1. aqueous cleavage of the Si-O bond of SiF3-OSO2OH (a cluster model of SiO2 in sulfuric acid) by H3PO4, explicit solvation by 3 further H2O, 1 mol dm⁻³ etchant, by an associative mechanism: LC-ωPBE-D3(BJ)/SMD//B3LYP-D4 (remark: this method missed its lab check) Gibbs energy barrier at 25 °C (largest rise from the reactants or any minimum reached first) 36.3 kJ/mol, log10 of the Eyring rate per bond in s⁻¹ (25 °C, 1 mol/L of etchant) 6.4
2. the reaction HCN* → CH* + N* on Si-terminated hexagonal MoSi2(10-11): harmonic transition-state theory on rev-vdW-DF2 (remark: this method missed its lab check on barriers; a much lower path may exist) log10 of the forward rate constant in s⁻¹ (200 °C) -4.3, log10 of the forward rate constant in s⁻¹ (300 °C) -1.2, log10 of the forward rate constant in s⁻¹ (400 °C) 1.0, log10 of the backward rate constant in s⁻¹ (300 °C, per site at unit coverages) -0.2, log10 of the reaction probability per collision from the gas (300 °C) -1.1
3. C on the Si site at the (114)[1-10] symmetric tilt grain boundary in C11b WSi<sub>2</sub>, area per solute atom of 0.82 nm²: RPBE (remark: not checked against measurements) Rice-Wang change in the work of separation per solute atom (negative if embrittling) (solute at its most stable site on either fracture surface) -0.51 eV
4. diamond cubic Si, antimony-vacancy complex, μ<sub>tot</sub>(q = +1) = 0 μB, μ<sub>tot</sub>(q = 0) = 1 μB: DFT-HSE06 (remark: the spin is unsure) transition level above valence band (+1/0) 0.20 eV, transition level below conduction band (+1/0) 0.94 eV
5. Si(NH<sub>2</sub>)<sub>3</sub>–CH<sub>2</sub>SiH<sub>3</sub> + H<sub>3</sub>O⁺(aq) (Si–C acid hydrolysis, SiCN cluster model), explicit solvation by 3 further H2O, 1 mol dm⁻³ etchant, by an associative mechanism: B3LYP-D4/C-PCM (remark: this method missed its lab check; probably overstates the barrier, as another protonated group would leave first) Gibbs energy rise at 25 °C (between the two points that set ωB97M-V's barrier) 141.0 kJ/mol
6. gas-phase reaction SiI3CH2CHCH2 → SiI2CH2CHCH2 + I: r2SCAN+rVV10//PBE0-D3(BJ) (remark: not checked against measurements) reaction enthalpy at 298 K 278.9 kJ/mol
7. carbon-doped oxide (SiCOH) with one CH3 per Si (amorphous Si<sub>22</sub>C<sub>22</sub>O<sub>33</sub>H<sub>66</sub> model), one HCl molecule: r2SCAN on r2SCAN+rVV10 geometries (remark: not checked against measurements; the glass is a bond-switching model) solution energy at the lowest site (from the free gas, negative if bound, median over 5 cells) -0.22 eV
8. c-BN, silicon dopant on a nitrogen site, charge state +2, 3 unpaired electrons: DFT-PBEsol (remark: its small supercell probably lowers the symmetry; from a small supercell, whose images affect the defect strongly) distance from Si to B (the 4 nearest B) 1.88 Å, stretching force constant between Si and B (the 4 nearest B) 17.2 eV/Å²
9. Ru(0001) with 1.0 Cl per nm² on its terrace, etch step *RuOCl + *Cl → RuOCl2(g) (the Ru is an adatom, and takes Cl from the terrace), 1.01 nm² cell: rev-vdW-DF2//r2SCAN+rVV10 (remark: not checked against measurements; its electronic state is in doubt) reaction energy (to the adsorbed products, before desorption) 0.86 eV
10. isolated system of one neutral copper atom and one neutral mercury atom, for the lowest-energy unrestricted determinant found: scalar-relativistic r2SCAN net number of unpaired spins (0.8 Å apart) 1, net number of unpaired spins (0.9 Å apart) 1, net number of unpaired spins (1 Å apart) 3, net number of unpaired spins (1.1 Å apart) 1, net number of unpaired spins (1.2 Å apart) 1, net number of unpaired spins (1.3 Å apart) 1
11. the reaction MoO2Cl2* → MoOCl2* + O* on Mo(321): RPBE//rev-vdW-DF2 (remark: it probably has a faster way to split) activation barrier from the adsorbed reactant 0.30 eV, energy of the transition state relative to the gas-phase reactant -3.85 eV
12. alpha-quartz SiO2 (P3221), interstitial O next to interstitial O, charge 0, spin 1, about C1 symmetry, nucleus: O with 1 O at 1.20 Å, part of the defect and with the most spin: DD-PBE0 on HSE06 geometries isotropic ¹⁷O hyperfine coupling a -50.8 MHz, axial ¹⁷O hyperfine coupling b (A∥ = a + 2b) 48.7 MHz, quadrupole coupling eQVzz/h of ¹⁷O -8.31 MHz, net spin on the atom (in its Voronoi cell) 1.011 electrons
13. Si2N2O (Cmc21), B on Si's site next to a vacancy of N, charge 0, C1 symmetry, local vibrational mode: the highest of 2, mainly a stretch of O-B: PBEsol at r2SCAN's lattice (remark: its lab check passed, but had no case like this; may lie within the host's longitudinal optical band) harmonic wavenumber 1239 cm-1
14. clean GaN(0001)-2×2 with Ga adatoms, band of the antisymmetric stretch of H bonded to two Ga (mixed with the symmetric stretch of H bonded to two Ga; one mode per cell) at the reacting site after the step H2O(g) → OH* + H* (at an adatom and the nearest rest atom (bare Ga and bare Ga)), 1.0 nm² per periodic cell: rev-vdW-DF2 (remark: the product may have lower forms) harmonic wavenumber 1365 cm-1
15. Si<sub>3</sub>H<sub>8</sub>* fragmentation step giving SiH<sub>3</sub>SiH<sub>2</sub>* + SiH<sub>3</sub>* on a CoSi<sub>2</sub>(110) slab with an Co/Si mixed termination: r2SCAN+rVV10//rev-vdW-DF2 (remark: the same calculation in rev-vdW-DF2 missed its lab check; a lower path, on which other bonds change too, may exist; it probably has a faster way to split; only an estimate, as no saddle converged; a reactant or product has no intact minimum) energy of the transition state relative to the gas-phase reactant -0.35 eV
16. hexagonal La<sub>2</sub>O<sub>3</sub> (P-3m1), manganese dopant on a lanthanum site, energetically preferred configuration in each charge state: DD-r2SCAN (remark: not checked against measurements) relaxation volume (charge -1, Fermi level at the valence band top) -2.6 Å³, relaxation volume (charge -1, Fermi level at the conduction band bottom) -3.1 Å³